titanium disilicide (No. 70), Ir diffusion via vacancies, starting from Ir_Si + V_Si, lowest-energy pair with Ir moved to the Ti site, axes a < b < c, rich limits from the elemental phases or spontaneous vacancy formation, competing compounds ignored | RPBE on r2SCAN geometries (remark: the same calculation in r2SCAN missed its lab check; diffusion in real samples may be far faster) | diffusion activation energy at the equilibrium vacancy concentration under Ti-rich conditions 1.68 eV | diffusion activation energy at the equilibrium vacancy concentration under Si-rich conditions 2.45 eV
ZrSiO4 (I41/amd), interstitial He, in the lowest form on its migration path | DFT-PBEsol (remark: not checked against measurements) | lowest principal value of the force dipole tensor at defect charge q = 0 (positive when it dilates the crystal) 0.3 eV | middle principal value of the elastic dipole tensor P_ij at q = 0 (positive = expands the crystal) 1.9 eV | P_1 in the 0 charge state (elastic dipole principal values ordered P_1 ≥ P_2 ≥ P_3, positive for dilatation of the crystal) 5.9 eV